Calculated properties

Calculations on an O atom (bonded to 1 In and 2 Ga at 1.86 to 2.06 Å) in a-InGaZnO4 at a low density of 5.53 g/cm³ (defect-free quenched configuration #3) with LAK on r2SCAN geometries (remark: such values missed their lab check; a learned potential made the glass) yield a quadrupole coupling C_Q of ¹⁷O of 3.99 MHz.
With r²SCAN, we obtain for an O atom (bonded to 1 In and 2 Zn; to 1 In and 3 Zn without the defect; 3.06 Å from the defect) at an O vacancy holding one H (charge +1; as H on metal; the missing O was bonded to 3 In and 1 Zn; nearest metals Zn at 2.0 Å, In at 2.1 Å, In at 2.2 Å, In at 2.7 Å and Zn at 2.8 Å) in a-In-Zn-O (cation ratio In:Zn = 1:3) (remark: such values missed their lab check; a learned potential made the glass) a quadrupole coupling C_Q of ¹⁷O of 4.63 MHz and a field-gradient asymmetry η of 0.31.
Calculations on an O atom (bonded to 2 In and 2 Zn; 2.55 Å from the defect) at interstitial H (charge -1; as H on metal; nearest metals In at 1.8 Å, Zn at 1.9 Å, In at 2.7 Å, Zn at 2.8 Å and Zn at 3.6 Å) in a-InGaZnO (In:Ga:Zn = 5:1:3) with r²SCAN (remark: such values missed their lab check; a learned potential made the glass; usually not the lowest form at this charge) yield a quadrupole coupling C_Q of ¹⁷O of 1.07 MHz and a field-gradient asymmetry η of 0.09.
With LAK on r2SCAN geometries, we obtain for an O atom (bonded to 3 In and 1 Ga; 2.72 Å from the defect) at interstitial H (charge -1; as a hydroxyl; nearest metals In at 2.6 Å, Ga at 2.6 Å, Ga at 2.8 Å, In at 2.8 Å and In at 3.1 Å) in amorphous In-Ga-Zn oxide (In:Ga:Zn = 10:1:1) (remark: such values missed their lab check; a learned potential made the glass; it may ionize in a larger cell; metals trap two of the electrons, and in HSE06 such forms are almost never as stable as charge +1; includes a lasting rearrangement of the glass) a quadrupole coupling C_Q of ¹⁷O of -2.35 MHz.
With r²SCAN, we obtain for an O atom (bonded to 1 Ga and 2 Zn; 2.86 Å from the defect) at an O vacancy holding one H (charge +1; as H on metal; the missing O was bonded to 4 Zn; nearest metals Zn at 1.8 Å, Zn at 2.0 Å, Zn at 2.5 Å, Zn at 3.0 Å and Ga at 3.0 Å) in a-Ga-Zn-O (cation ratio Ga:Zn = 1:2) (remark: such values missed their lab check; a learned potential made the glass) a quadrupole coupling C_Q of ¹⁷O of 5.30 MHz and a field-gradient asymmetry η of 0.29.
With LAK on r2SCAN geometries, we obtain for an O atom (bonded to 2 In, 1 Ga and 1 Zn; 2.22 Å from the defect) at an O vacancy holding one H (charge -1; as H on metal; the missing O was bonded to 2 In and 2 Zn; nearest metals Ga at 1.6 Å, In at 1.6 Å, Zn at 2.1 Å, Ga at 3.2 Å and Zn at 3.4 Å) in amorphous In-Ga-Zn oxide (In:Ga:Zn = 3:1:1) (remark: such values missed their lab check; a learned potential made the glass; it may ionize in a larger cell; metals trap two of the electrons, and in HSE06 such forms are almost never as stable as charge +1) a quadrupole coupling C_Q of ¹⁷O of 2.40 MHz.
With LAK on r2SCAN geometries, we obtain for an O atom (bonded to 2 In and 1 Ga; 2.83 Å from the defect) at interstitial H (charge -1; as H on metal; nearest metals Ga at 1.6 Å, Zn at 2.1 Å, Ga at 2.6 Å, Zn at 2.7 Å and Ga at 3.1 Å) in a-InGaZnO (In:Ga:Zn = 1:1:2) (remark: such values missed their lab check; a learned potential made the glass; usually not the lowest form at this charge) a quadrupole coupling C_Q of ¹⁷O of 4.81 MHz.
With HSE06 on r2SCAN geometries, we obtain for an O atom (bonded to 4 In; 2.92 Å from the defect) at interstitial H (charge -1; as H on metal; nearest metals In at 1.9 Å, In at 2.0 Å, Ga at 2.6 Å, Ga at 3.1 Å and In at 3.1 Å) in a-InGaZnO (In:Ga:Zn = 2:2:1) (remark: such values missed their lab check; a learned potential made the glass; usually not the lowest form at this charge) a quadrupole coupling C_Q of ¹⁷O of 2.61 MHz.